First-principles data

ordered In₀.₂₅Ga₀.₇₅Te₀.₇₅Se₀.₂₅ (P3m1) was studied in rVV10, where its elastic stiffness coefficient c44 equals 7.81 GPa and its Poisson's ratio (Voigt–Reuss–Hill average) equals 0.272. Within PBEsol+D3, LiSr₂NTe (P4/mmm) is found to have an elastic stiffness coefficient c44 of 42.05 GPa, a Poisson's ratio (Voigt–Reuss–Hill average) of 0.194, a longitudinal wave velocity of the polycrystalline aggregate of 4.825 km s⁻¹, a speed of sound (shear waves, polycrystal) of 2.972 km s⁻¹ and an elastic Debye temperature θ_D of 344.6 K. Within AM05, CuZnGe (F4̄3m) is found to have an elastic stiffness coefficient c44 of 39.72 GPa, a Poisson's ratio (Voigt–Reuss–Hill average) of 0.362, a longitudinal wave velocity of the polycrystalline aggregate of 4.350 km s⁻¹, a speed of sound (shear waves, polycrystal) of 2.025 km s⁻¹ and an elastic Debye temperature θ_D of 272.6 K. Pb₃Si₅ (I4̄2m) was studied in SevenNet-0 (machine-learned potential), where its elastic stiffness coefficient c44 equals 8.46 GPa, its Poisson's ratio (Voigt–Reuss–Hill average) equals 0.419, its longitudinal wave velocity of the polycrystalline aggregate equals 3.145 km s⁻¹, its speed of sound (shear waves, polycrystal) equals 1.175 km s⁻¹ and its elastic Debye temperature θ_D equals 129.9 K. Within MACE-MPA-0 (machine-learned potential), Ni₂CuZn₅ (I4/mmm) is found to have an elastic stiffness coefficient c44 of 80.51 GPa, a Poisson's ratio (Voigt–Reuss–Hill average) of 0.330, a longitudinal wave velocity of the polycrystalline aggregate of 4.634 km s⁻¹, a speed of sound (shear waves, polycrystal) of 2.334 km s⁻¹ and an elastic Debye temperature θ_D of 333.2 K. Within PET-OMat-S (machine-learned potential), LaCoSn5 (P4/mmm) is found to have an elastic stiffness coefficient c44 of 20.23 GPa, a Poisson's ratio (Voigt–Reuss–Hill average) of 0.323, a longitudinal wave velocity of the polycrystalline aggregate of 3.540 km s⁻¹, a speed of sound (shear waves, polycrystal) of 1.811 km s⁻¹ and an elastic Debye temperature θ_D of 208.1 K. Ca₂AgSi (Fm3̄m) was studied in HSE06, where its elastic stiffness coefficient c44 equals 37.91 GPa and its Poisson's ratio (Voigt–Reuss–Hill average) equals 0.290. Within SevenNet-l3i5 (machine-learned potential), Rb2LiZrOF5 (I4mm) is found to have an elastic stiffness coefficient c44 of 22.07 GPa, a Poisson's ratio (Voigt–Reuss–Hill average) of 0.312, a longitudinal wave velocity of the polycrystalline aggregate of 3.814 km s⁻¹, a speed of sound (shear waves, polycrystal) of 1.994 km s⁻¹ and an elastic Debye temperature θ_D of 261.7 K. Within PET-OMat-S (machine-learned potential), La2CoSn (R3m) is found to have an elastic stiffness coefficient c44 of 23.49 GPa, a Poisson's ratio (Voigt–Reuss–Hill average) of 0.280, a longitudinal wave velocity of the polycrystalline aggregate of 2.649 km s⁻¹, a speed of sound (shear waves, polycrystal) of 1.464 km s⁻¹ and an elastic Debye temperature θ_D of 163.4 K. SrH₂CdO₂Cl₂ (P3m1) was studied in MACE-MPA-0 (machine-learned potential), where its elastic stiffness coefficient c44 equals 6.04 GPa, its Poisson's ratio (Voigt–Reuss–Hill average) equals 0.346, its longitudinal wave velocity of the polycrystalline aggregate equals 3.521 km s⁻¹, its speed of sound (shear waves, polycrystal) equals 1.707 km s⁻¹ and its elastic Debye temperature θ_D equals 218.1 K. Ge₇S₂SeTe₄ (R3m) was studied in PET-MAD-S 1.6 (machine-learned potential) (remark: doubtful: the cell is unstable against strain in DFT), where its elastic stiffness coefficient c44 equals 31.45 GPa, its Poisson's ratio (Voigt–Reuss–Hill average) equals 0.213, its longitudinal wave velocity of the polycrystalline aggregate equals 3.300 km s⁻¹, its speed of sound (shear waves, polycrystal) equals 1.994 km s⁻¹ and its elastic Debye temperature θ_D equals 223.3 K. Within PET-OMat-S (machine-learned potential), TiRh₄Zn₂Ga (P4/mmm) is found to have an elastic stiffness coefficient c44 of 92.66 GPa, a Poisson's ratio (Voigt–Reuss–Hill average) of 0.305, a longitudinal wave velocity of the polycrystalline aggregate of 5.480 km s⁻¹, a speed of sound (shear waves, polycrystal) of 2.901 km s⁻¹ and an elastic Debye temperature θ_D of 400.6 K.